DFT results

[r2SCAN meta-GGA] Sr2Cu (I4/mcm), in the Sr2Au lattice: theoretical bandgap energy = 0.0 eV
[DFT-LDA] CrB-type vanadium monoboride, -0.8% axial strain in the [010] direction: electronic DOS in a window of about ±0.2 eV centered on the Fermi energy = 0.306 states/eV per atom, average vF = 3.950 10⁵ m/s
[PET-MAD-S 1.6 (machine-learned potential)] KAsF4 (C2): minimum optical phonon frequency ω_min at the Γ point (imaginary modes negative) = 94.62 1/cm
[r2SCAN meta-GGA] Mn2RuSi (F-43m) (remark: doubtful: the run may have ended in a false, metastable or unconverged electronic or spin state): magnetic moment per atom = 1.9 μ_B/atom
[r2SCAN meta-GGA] titanium(II) sulfide (TiS) (P6_3/mmc), (10-10) in-plane biaxial strain of -0.8% (remark: without LO-TO splitting): top zone-centre optical mode = 355 1/cm
[HSE06 hybrid DFT] Hf3C2 (P-3m1), in the Sc3C2 lattice: electronic DOS in a window of about ±0.2 eV centered on the Fermi energy = 0.529 states/eV per atom
[DFT (PBEsol)] ZrPtZn (P-62m), in the ZrPtAl lattice: minimum optical phonon frequency ω_min at the Γ point (imaginary modes negative) = 85.05 1/cm
[r2SCAN meta-GGA] La6Sn3O2 (I4/mmm): atomic volume = 29 Å^3/atom
[DFT (PBEsol)] TaSiP2 (Amm2): ΔEf = -0.4 eV/atom
[PET-MAD-S 1.6 (machine-learned potential)] Zn2SiGeN4 (Pc): aggregate shear-wave velocity VS = 4.505 km s⁻¹, Debye temperature (elastic) = 674.1 K
[MACE-MPA-0 (machine-learned potential)] Sc3GeSe2 (Immm), +1.5% axial strain in the [100] direction (remark: without LO-TO splitting): top zone-centre optical mode = 231 1/cm
[r2SCAN meta-GGA] ZnAl4Sb4S (R3m), +1.12% shear deformation between [0001] and [1-100]: strain energy = 0.297 meV per atom, shear component of the stress tensor = 0.306 GPa
[rVV10] NiSnSeS2 (C2/m): atomic volume = 24 Å^3/atom
[r2SCAN meta-GGA] SrMgIn3 (I-4m2): intrinsic resistivity at 300 K = 19 μΩ cm
[OFR2] Ta3GaC (Cmcm) (remark: doubtful: it includes the strain energy of another functional's geometry): ΔEf = -0.5 eV/atom
[MACE-MPA-0 (machine-learned potential)] CoNi5 (P4/mmm), +1.6% axial strain in the [110] direction: minimum optical phonon frequency ω_min at the Γ point (imaginary modes negative) = 107.8 1/cm